DFT results

PBEsol on HSE06 geometries predicts that the point defect Mn_Zn in wurtzite zinc monoxide in P6₃mc (charge +1, spin 2, about Cs symmetry, nucleus: Zn with 4 O at 1.95 to 2.00 Å, 3.28 Å from the atom with the most spin) (remark: the isotropic part lacks core polarization) has an isotropic ⁶⁷Zn hyperfine coupling a of 2.35 MHz and an axial ⁶⁷Zn hyperfine coupling b (A∥ = a + 2b) of 0.23 MHz.

r2SCAN+rVV10 predicts that HNMe2 adsorbed on bare Si(100), with buckled dimers (p(2×2)) (coverage 0.85 per nm², intact) has a shortest bond from adsorbate N to surface Si of 1.94 Å, a largest change in C-N bond length on adsorption of 0.034 Å, a largest change in C-H bond length on adsorption of -0.014 Å and a largest change in N-H bond length on adsorption of 0.013 Å.

HSE06 on r2SCAN geometries gives an O atom (bonded to 2 Ga and 1 Zn at 1.86 to 1.93 Å) in a-In–Ga–Zn–O with cation ratio In:Ga:Zn = 1:3:2 (defect-free, quenched sample 5) (remark: such values missed their lab check; a learned potential made the glass) a quadrupole coupling C_Q of ¹⁷O of 5.06 MHz.

ωB97M-V/SMD//B3LYP-D4 with no outer waters predicts that [Ru(C₂H₃O₂)(OH)(H₂O)₄]+ (solvent: water) (octahedral, doublet, ligand bound by 1 carboxyl O; ligand, in any protonation state: acetate) (remark: a structure keeps a stray imaginary mode) has an intrinsic atomic orbital charge on Ru of 1.34 e, an intrinsic atomic orbital charge on the acetate ligand of -0.55 e, a mean intrinsic atomic orbital charge per water ligand of 0.17 e, an intrinsic atomic orbital charge on the hydroxide ligand of -0.47 e, an intrinsic atomic orbital charge on the most positive H of 0.446 e and a spin population on Ru of 0.85.

r2SCAN ΔSCF gives an O atom (neighbours Zn at 1.95 Å (which has 4 O), Zn at 1.98 Å (4 O), In at 2.09 Å (5 O), In at 2.24 Å (6 O)) in low-density non-crystalline InGaZnO₄ (mass density 5.24 g/cm³) (defect-free, quenched sample 6) (remark: not checked against measurements; a learned potential made the glass) a core-level O 1s binding-energy shift (relative to its element's mean in the defect-free film) of -0.22 eV.

transition-state theory on r2SCAN+rVV10 predicts that isopropoxodimethylaluminium adsorbed on a full inhibitor layer of bis(dimethylamino)dimethylsilane (bound by SiMe2(NMe2)2 + H* → SiC4H12N* + C2H7N; 2.1 per nm²) on amorphous SiO₂ surface bearing 4.1 OH groups per nm² (1.45 nm² cell) (remark: not checked against measurements; one patch of a glass that a learned potential made; the slab has a lower form; with estimated vibrations) has a Arrhenius activation energy of molecular desorption (250 °C) of 1.34 eV, a log10 of the prefactor of molecular desorption in s⁻¹ (250 °C) of 20.6, a log10 of the rate constant of molecular desorption in s⁻¹ (150 °C) of 4.6, a log10 of the rate constant of molecular desorption in s⁻¹ (250 °C) of 7.7 and a log10 of the rate constant of molecular desorption in s⁻¹ (350 °C) of 9.7.

harmonic transition-state theory on rev-vdW-DF2 gives the reaction Rh(EtCp)(chd)* → Rh(cyclo[CH2CHCHCHCHCH])(EtCp)* + H* on Rh(211) (chd: 1,3-cyclohexadiene) (remark: this method missed its lab check on barriers; further bonds break past the saddle) a log10 of the forward rate constant in s⁻¹ (200 °C) of 8.8, a log10 of the forward rate constant in s⁻¹ (300 °C) of 9.6, a log10 of the forward rate constant in s⁻¹ (400 °C) of 10.2 and a log10 of the reaction probability per collision from the gas (300 °C) of 0.0.

a collision-limit estimate on r2SCAN-D4//PBE0-D3(BJ) predicts that the gas-phase reaction TeMe(NEtMe) → TeMe + NEtMe (remark: not checked against measurements; spin-orbit coupling is treated only roughly) has a log10 of an upper bound on the high-pressure rate constant in s⁻¹ (200 °C) of 2.8, a log10 of an upper bound on the high-pressure rate constant in s⁻¹ (300 °C) of 5.6 and a log10 of an upper bound on the high-pressure rate constant in s⁻¹ (400 °C) of 7.5.

r2SCAN on r2SCAN+rVV10 geometries predicts that the reaction Si-N + H2S → Si-SH + H-N of one molecule with one Si-N bond in non-crystalline SiCN hydrogenated to 39 at.% H (cell formula Si₃₆N₂₂C₂₈H₅₄) (at one 1.71 Å bond picked for a low transition state, with the attacked Si bonded to 4 N, and the leaving N to 1 H and 2 Si at angles of 112° and 127° to the bond) (remark: barely checked against measurements; the glass is a bond-switching model; probably about 0.2 eV too low, to judge by coupled cluster on molecules; the attacked bond doesn't fully break; a higher saddle may lie on the way; the product is barely a minimum) has a transition-state energy (relative to the free gas and the empty glass) of 0.47 eV and an activation barrier (from the molecule's lowest state beside the bond) of 0.58 eV.

HSE06-D3//r2SCAN+rVV10 predicts that N₂ on the hydroxylated (0001) face of alpha-phase Al₂O₃ bearing 15.3 bridging OH nm⁻² (coverage 0.73 per nm², intact) (remark: not checked against measurements) has an adsorption energy (negative if bound) of -0.16 eV.

ωB97M-V//ωB97X-D3(BJ) gives gaseous AlPhCl2 (name: dichloro(phenyl)aluminium) a Al 3p share of the extra electron's orbital in the relaxed anion of 38 %, a Al 3s share of the extra electron's orbital in the relaxed anion of 28 %, a Cl 3p share of the extra electron's orbital in the relaxed anion of 13 %, a C 2p share of the extra electron's orbital in the relaxed anion of 8 %, a share of the extra electron's orbital in the relaxed anion that lies outside the free atoms' occupied shells of 9 % and a root-mean-square radius of the extra electron's orbital in the relaxed anion of 2.2 Å.

RPBE ΔSCF on r2SCAN+rVV10 geometries gives a Cl atom (bonded to 3 W of the surface; one of 2 alike) of reacted SiH2Cl2 (split into SiH2 (on W) and 2 × Cl (on W)) on bare W(110) (coverage 0.88 per nm²) (remark: its lab check passed, but had no case like this; other products may be lower) a core-level Cl 2p3/2 binding energy (from the Fermi level, calibrated to one measured line) of 199.70 eV.

ωB97M-V//ωB97X-D3(BJ) gives the gas-phase dissociative electron attachment e⁻ + TaCl4(OiPr) → TaCl3(OiPr)⁻ + Cl (remark: not checked against measurements; far from the other functionals; spin-contaminated) a thermochemical threshold energy at 0 K of 2.26 eV.

r2SCAN gives a free-standing 0.59 nm diameter [100] nanowire of TiN in Fm-3m (12 atoms per repeat, as Ti6N6) (remark: not checked against measurements) an excess energy over the bulk crystal (0 K) of 0.822 eV/atom and an excess energy per nominal surface area (0 K) of 2.03 J/m².

optB88-vdW//rev-vdW-DF2 gives CoCp(CO)2 adsorbed on Co(0001) (remark: the same calculation in rev-vdW-DF2 missed its lab check on binding energies) a harmonic free energy of adsorption at 10 Pa (200 °C) of -1.02 eV, a harmonic free energy of adsorption at 10 Pa (300 °C) of -0.71 eV and a harmonic free energy of adsorption at 10 Pa (400 °C) of -0.42 eV.

CCSD(T)//ωB97X-D3(BJ) predicts that gaseous CO (name: carbon monoxide) has a vertical ionization energy of 13.99 eV and an adiabatic ionization energy of 14.00 eV.

r2SCAN+rVV10 gives the reaction Si-C + HF → Si-F + H-C of one molecule with one Si-C bond in bridged organosilica glass (SiCOH) with 25% CH₂ and 75% O bridges (simulated as Si₃₂C₁₆O₄₈H₃₂) (at one 1.85 Å bond picked as typical, with the attacked Si bonded to 2 O and 2 C, and the leaving C to 2 H and 2 Si at angles of 105°, 109° and 118° to the bond, with the molecule beside it, before it reacts) (remark: the glass is a bond-switching model) a distance from the attacked Si to the leaving C of 1.85 Å, a distance from the attacked Si to the molecule's F of 3.45 Å, a distance from the molecule's F to the transferred H of 0.96 Å and a distance from the leaving C to the transferred H of 4.31 Å.

HSE06 gives wurtzite GaN with 16.7% Zn and 8.33% Nb on the cation sublattice (stress-free, one quasi-random Ga36Zn8Nb4N48 cell, single domain) (remark: the same calculation in r2SCAN+rVV10 missed its lab check) a piezoelectric constant d33 of 3.4 pm/V, a piezoelectric constant d31 of -1.5 pm/V, a piezoelectric constant d15 of -2.6 pm/V and a piezoelectric constant d33,f of a clamped film (along c) of 2.53 pm/V.

PBEsol + dilute-defect thermodynamics with r2SCAN vibrations predicts that the point defect Va_Al in tantalum trialuminide (Al₃Ta) in I4/mmm (site of multiplicity 4 and symmetry -4m2, D022 structure) (remark: the same calculation in r2SCAN missed its lab check on diffusion in compounds) has a log10 of the equilibrium concentration per lattice site at 400 °C (stoichiometric crystal) of -15.1, a log10 of the equilibrium concentration per lattice site at 400 °C (0.2 at.% excess Al) of -17.3 and a log10 of the equilibrium concentration per lattice site at 400 °C (0.2 at.% excess Ta) of -13.5.

optB88-vdW//rev-vdW-DF2 predicts that Si(CH3)3 adsorbed on Ni(111) (remark: the same calculation in rev-vdW-DF2 missed its lab check) has a formation energy (against CH4(g), SiH4(g) and H2(g)) of -0.29 eV.

HSE06-D3//r2SCAN+rVV10 predicts that adsorbed SiHCl₃ on the Si₀.₅Ge₀.₅(100)-2×1 surface with singly Cl-terminated dimers (one Cl per dimer atom) (coverage 0.82 per nm², intact) (remark: not checked against measurements; one random arrangement of the alloy) has an adsorption energy (negative if bound) of -0.36 eV.

DD-PBE0 on r2SCAN+rVV10 geometries gives rutile TiO₂ with 1 Ti replaced by In and 1 by P in a supercell of 8 formula units (lowest arrangement found, stress-free, space group Cm) (remark: not checked against measurements) a calculated band gap of 3.57 eV.

r2SCAN predicts that an O atom (bonded to 2 In, 1 Ga and 1 Zn; to 1 In, 1 Ga and 1 Zn without the defect; 3.69 Å from the defect) at an O vacancy (charge +2; the missing O was bonded to 1 In, 1 Ga and 2 Zn; nearest metals Zn at 2.4 Å, Zn at 2.4 Å, Ga at 2.6 Å, Zn at 3.3 Å and Ga at 3.4 Å) in a-In–Ga–Zn–O with cation ratio In:Ga:Zn = 1:1:2 (remark: such values missed their lab check; a learned potential made the glass; includes a lasting rearrangement of the glass) has a quadrupole coupling C_Q of ¹⁷O of -2.00 MHz and a field-gradient asymmetry η of 0.37.

r2SCAN + defect scattering theory gives the point defect Pᵢ in aluminium (Al) in Fm-3m (remark: a host atom left its site as it relaxed) a residual resistivity in the dilute limit of 4.34 μΩ cm per at.%.

r2SCAN+rVV10//rev-vdW-DF2 predicts that an adlayer of atomic I on Si/Ti-terminated C54-TiSi2(131) (axes a < b < c) (1.11 nm² cell) (remark: not checked against measurements) has a mean formation energy per adsorbate (6.3 per nm², against I2(g)) of -1.80 eV, a mean formation energy per adsorbate (7.2 per nm², against I2(g)) of -1.60 eV and a mean formation energy per adsorbate (8.1 per nm², against I2(g)) of -1.43 eV.

rev-vdW-DF2 predicts that an ordered monolayer of the thiol C12H26S (R-SH → RS* + ½ H2, R = dodecyl) on bare Ir(111) (4.49 molecules per nm², 2 per cell) (remark: not checked against measurements) has a work function of the uncoated surface of 5.78 eV.

ωB97X-D3(BJ) predicts that the gas-phase ligand exchange Ru(C2H5)Cp(CO)2 + Al(CH3)3 → Ru(CH3)Cp(CO)2 + Al(C2H5)(CH3)2 has a reaction entropy at 298 K and 1 bar of 10.8 J/(mol K) and a zero-point contribution to the reaction enthalpy of 0.9 kJ/mol.

r2SCAN gives the Al-rich antiphase boundary on (1 0 0) with displacement vector 1/2[1 -1 0] in L12 Al3Lu a radius of the largest interstitial hole, to the nearest nucleus of 2.08 Å.

LAK on r2SCAN geometries gives a Ga atom (neighbours O at 1.82, 1.90, 1.94 and 1.96 Å; H at 1.78 Å; nearest metal Zn at 3.11 Å; 1.78 Å from the defect) at interstitial H (charge 0; as H on metal; nearest metals Ga at 1.8 Å, Zn at 2.6 Å, Zn at 2.7 Å, Ga at 2.7 Å and In at 3.1 Å) in a-In–Ga–Zn–O with cation ratio In:Ga:Zn = 5:1:6 (remark: a learned potential made the glass; the isotropic part lacks core polarization; this form is never the stable one in HSE06) an isotropic ⁶⁹Ga hyperfine coupling of -156 MHz, a principal ⁶⁹Ga hyperfine value (smallest in size) of -129 MHz, a principal ⁶⁹Ga hyperfine value (middle in size) of -167 MHz and a principal ⁶⁹Ga hyperfine value (largest in size) of -171 MHz.

RPBE on rescaled r2SCAN geometries gives a substrate-free layer, 0.84 nm thick, parallel to the (111) plane of PtAl in P2₁3 (12 atomic layers, unlike faces with the top one Pt-terminated and cut 0.87 Å above the next Al layer) a density of states at the Fermi level of 0.424 states/(eV atom).

PBEsol gives Y,Si-codoped polar orthorhombic (Pca2_1) HfO₂ with Y on 6.25% and Si on 3.12% of the cation sites and compensating vacancies on 1.56% of the O sites (stress-free, one quasi-random Hf29Y2SiO63 cell, uniform polarization reversal through the tetragonal structure) (remark: not checked against measurements) a switching barrier of 55.3 meV per formula unit, an energy of the reversed state relative to the start, with the dopants left in place of 34.3 meV per formula unit and a spontaneous polarization (half the charge switched along c) of 46.2 μC/cm².

HSE06 predicts that O vacancy in the vicinity of the a-InGaZnO₄/a-Al₂O₃ interface (1.2 Å into the amorphous Al2O3 from interface 1) (remark: one site in one model; one charge is only metastable; includes a wider rearrangement of the stack; a lower structure may be missing; this method missed its lab check) has a transition level above valence band of amorphous InGaZnO4 (+2/+1) of 4.08 eV and a transition level above valence band of amorphous InGaZnO4 (+2/0) of 3.22 eV.